First-principles data

With r²SCAN+rVV10, we obtain for LaYTe2 [R3m, no. 160] a mean Bader effective charge QB of La of 1.27 e, a mean Bader effective charge QB of Y of 1.69 e and a mean Bader effective charge QB of Te of -1.48 e.
With r²SCAN+SOC, we obtain for Sr3CdBr6Cl2 [C2/m] a bandgap (r2SCAN, SOC included) of 3.69 eV.
Calculations on Ca3Pd2Au9 [Immm, no. 71] with DFT (r2SCAN) yield an Au–Au nearest-neighbor distance of 2.67 angstrom, a shortest Pd–Au distance of 2.79 angstrom, a shortest Ca–Pd distance of 2.99 angstrom and a shortest Ca–Au distance of 3.17 angstrom.
With DFT (r2SCAN), we obtain for La6ZnGa [I4/mmm, no. 139] an average Bader volume per La atom of 33.4 Å^3, an average Bader volume per Zn atom of 28.7 Å^3 and an average Bader volume per Ga atom of 31.8 Å^3.
Calculations on Rb2KZnF6 [I4/m, no. 87] with DFT (r2SCAN) yield a reflectivity at 450 nm of 23 %, a reflectivity at 550 nm of 6 %, a reflectivity at 633 nm of 3 % and a reflectivity at 650 nm of 3 %.
Calculations on Y4Mg [R-3m] with DFT (r2SCAN) yield a μ0M of 0.087 T and a degree of spin polarisation at the Fermi energy of 24 %.
Calculations on Rb2CdSnO4 [I-4, no. 82] with DFT (r2SCAN) yield a zz component of the Cd electric-field-gradient tensor in its principal axis system of 9.66 ×10²¹ V/m², a Cd quadrupolar asymmetry parameter ηQ of 0.00, a zz component of the Sn electric-field-gradient tensor in its principal axis system of 5.95 ×10²¹ V/m², a Sn quadrupolar asymmetry parameter ηQ of 0.00, a zz component of the O electric-field-gradient tensor in its principal axis system of 8.62 ×10²¹ V/m² and an O quadrupolar asymmetry parameter ηQ of 0.31.
Calculations on LiMgRhO4 [Imma, no. 74] with DFT (r2SCAN) yield a mean Bader effective charge QB of Li of 0.91 e, a mean Bader effective charge QB of Mg of 1.75 e, a mean Bader effective charge QB of Rh of 1.82 e and a mean Bader effective charge QB of O of -1.12 e.
With DFT (r2SCAN), we obtain for AgCdScCl6 [P-31c, no. 163] a r2SCAN Eg w/o SOC of 3.13 eV.
Calculations on Hf4InAlN2 [P-6m2, no. 187] with DFT (r2SCAN) yield a n(Hf 5d) per atom summed over filled states of 2.8, a barycentre of the filled part of the Hf 5d band referenced to the Fermi energy of -3.04 eV, a n(In 5s) per atom summed over filled states of 1.1, a barycentre of the filled part of the In 5s band referenced to the Fermi energy of -6.00 eV, a n(In 5p) per atom summed over filled states of 2.2 and a barycentre of the filled part of the In 5p band referenced to the Fermi energy of -3.23 eV.
With DFT (r2SCAN), we obtain for K2EuNb5O15 [Pbam, no. 55] a single-crystal elastic constant C44 of 71.3 GPa, a single-crystal elastic constant C55 of 69.9 GPa and a single-crystal elastic constant C66 of 89.1 GPa.
Calculations on LaAu4Ga [Cmcm, no. 63] with DFT (r2SCAN) yield an absorptive part of the interband relative permittivity at 0.5 eV of 90, an absorptive part of the interband relative permittivity at 0.75 eV of 59, an absorptive part of the interband relative permittivity at 1 eV of 50, an absorptive part of the interband relative permittivity at 1.25 eV of 33, an absorptive part of the interband relative permittivity at 1.5 eV of 25 and an absorptive part of the interband relative permittivity at 2 eV of 14.
With DFT (r2SCAN), we obtain for Mg2PdBi2 [Ibam, no. 72] a mean Bader effective charge QB of Mg of 1.52 e, a mean Bader effective charge QB of Pd of -1.17 e and a mean Bader effective charge QB of Bi of -0.94 e.
With DFT (r2SCAN), we obtain for Y2TaB6 [P6/mmm, no. 191] an electronic density of states at the Fermi level N(EF) of 0.20 per eV per atom.
Calculations on Rb4BiF [Cmcm] with r²SCAN+rVV10 yield a theoretical direct gap Eg,dir with spin-orbit coupling included of 0.24 eV.
With DFT (r2SCAN), we obtain for CaRhIrAl2 [P4/nmm] an ε1 at 633 nm of -4.4 and an Im(ε) at 633 nm of 22.
Calculations on Na2Pu2TiSe6 [C2/m, no. 12] with r²SCAN+rVV10 yield a magnetic moment of 0.91 μB/atom.
With hybrid DFT (HSE06), we obtain for KHg(SCN)3 [P21/m, no. 11] a theoretical band gap of 3.08 eV.
With DFT (r2SCAN), we obtain for SrPdZn2Si [Imm2, no. 44] a mass density of 6.08 g/cm3.
With r²SCAN+rVV10, we obtain for La2MgAlSe5 [Cmc21] a cell volume per atom of 24.5 A^3/atom.
Calculations on Er2O2S [P-3m1, no. 164] with DFT (r2SCAN) yield an energy separation ΔE to the next valence band of 0.00 eV.
Calculations on Sb3PoBr7 [Cm, no. 8] with r²SCAN+rVV10 yield a zz component of the Po electric-field-gradient tensor in its principal axis system of 26.4 ×10²¹ V/m² and a Po quadrupolar asymmetry parameter ηQ of 0.38.
Calculations on C10H4O2S4 [P-1] with r²SCAN+SOC yield a hole-band spin splitting of 0.00 meV, a spin-splitting coefficient αVB of 0.00 eV Å, a spin splitting of the conduction band of 0.00 meV and a spin-splitting strength α in the conduction band of 0.00 eV Å.
Calculations on Sc6Pd5Sn [Cmmm, no. 65] with DFT (r2SCAN) yield a small-sphere absorption in water over the 400–700 nm range of 25 μm²/μm³ and a small-sphere absorption in water over the 700–1350 nm range of 8.5 μm²/μm³.
With DFT (r2SCAN), we obtain for La3Ru2Ag [P4/mmm, no. 123] a PDOS(EF) of lanthanum 5d orbitals per eV per atom of La of 0.34, a PDOS(EF) of lanthanum 4f orbitals per eV per atom of La of 0.044, a PDOS(EF) of ruthenium 4d orbitals per eV per atom of Ru of 0.37 and a PDOS(EF) of silver 4d orbitals per eV per atom of Ag of 0.019.
Calculations on Y6AlSe3 [P21/m, no. 11] with r²SCAN+rVV10 yield a magnetic moment of 0.00 μB/atom.
Calculations on C6H6NO6PZn [P21/m, no. 11] with r²SCAN+rVV10 yield a zz component of the N electric-field-gradient tensor in its principal axis system of -7.75 ×10²¹ V/m², a N quadrupolar asymmetry parameter ηQ of 0.25, a magnitude of CQ(N) of 3.83 MHz, a highest N NQR frequency of 3.11 MHz, a zz component of the Zn electric-field-gradient tensor in its principal axis system of 1.97 ×10²¹ V/m² and a Zn quadrupolar asymmetry parameter ηQ of 0.97.
With DFT (r2SCAN), we obtain for LaAgIn5 [P4/mmm, no. 123] a single-crystal elastic constant C11 of 94.0 GPa, a single-crystal elastic constant C12 of 26.2 GPa, a single-crystal elastic constant C13 of 44.0 GPa, a single-crystal elastic constant C33 of 88.3 GPa, a single-crystal elastic constant C44 of 20.1 GPa and a single-crystal elastic constant C66 of 26.1 GPa.
With r²SCAN+rVV10, we obtain for V3WSe8 [Cm, no. 8] a n(V 3d) per atom summed over filled states of 3.8, a DOS-weighted average of E − E_VBM over occupied V 3d states of -2.02 eV, a n(W 5d) per atom summed over filled states of 4.9, a DOS-weighted average of E − E_VBM over occupied W 5d states of -3.03 eV, a n(Se 4p) per atom summed over filled states of 4.3 and a DOS-weighted average of E − E_VBM over occupied Se 4p states of -3.07 eV.
With DFT (r2SCAN), we obtain for Zr6AgIn5 [Cmmm, no. 65] an average imaginary part of the interband relative permittivity (800–2500 nm) of 28.
Calculations on Rb2DyErSe4 [P2/m, no. 10] with hybrid DFT (HSE06) (remark: 4f levels left out) yield a theoretical band gap of 2.71 eV.
Calculations on MgHgS2 [R-3m, no. 166] with DFT (r2SCAN) yield a theoretical change in the smallest direct energy gap per unit volumetric strain of 1.13 eV and a bulk modulus −V(∂P/∂V) of 42.1 GPa.